Within CCSD(T)//PBE0-D3(BJ), the gas-phase reaction TiCpF3 → TiCpF2 + F is found to have a bond dissociation enthalpy at 298 K of 517.1 kJ/mol.
aqueous-phase Si–O bond scission by HF + H3O⁺ in the SiO2 model cluster Si(OSiH3)(OH)F-OSiH3 (1 M pre-complexed etchant, +3 explicit H2O, associative route) was studied in DLPNO-CCSD(T)/CBS//B3LYP-D4 plus ωB97M-V/SMD solvation (remark: this method missed its lab check), where its Gibbs energy of the product complex relative to the separated reactants (25 °C) equals 22.7 kJ/mol.